Simulation summary

crystal, space group, functional, modulus of rigidity [GPa], elastic modulus (E) [GPa]
monoclinic UBr3F, "C2/m, No. 12", r2SCAN+D4, 9, 21